compound, symmetry, system, method, remark, result
Rb2ScAgF6, R-3, "Cd substituting for Sc, 1 in 4", GAM, -, net spin magnetisation per cell 0.998 Bohr magnetons; largest atomic spin magnetic moment 0.207 Bohr magnetons
hexagonal NbMoSi, No. 189, "manganese at the molybdenum position (Mn_Mo), 11.1% Mn", HSE06, -, density of states within about 0.4 eV of the Fermi energy 0.263 states/eV per atom
monoclinic Al3GaSe6, No. 8, -, PBEsol, -, atomic volume 27.3 Å3/atom
SnGeIn4Se8, R3m, "neutral Sn-on-In antisite (6-fold site), 28-atom cell, from the pure elements", PET-OMAD-S (machine-learned potential), -, defect formation energy 0.39 eV
La4PdSeS2, P2/m, -, mBEEF, -, density of states within about 0.4 eV of the Fermi energy 0.640 states/eV per atom
trigonal Sc3Pt3CuGe2, No. 157, "zirconium at the scandium position (Zr_Sc), 1 in 9", vdW-DF3-opt1, doubtful: it includes the strain energy of another functional's geometry, substitution energy 0.26 eV
La4Lu2IrTe2, Amm2, -, PBEsol, doubtful: the cell and its end members may not have kept one structure, ΔE_mix vs. P-62m La6IrTe2 and P-62m Lu6IrTe2 120.4 meV per atom
monoclinic Ba2MgB2S6, No. 12, "(100) facet, 14.9 Å film", rSCAN, -, E_vac − E_CBM 2.52 eV